1. PbSnZn2Te4 [#12]: DFT-r2SCAN minimum optical phonon frequency ω_min at the Γ point (imaginary modes negative) -48.31 cm^-1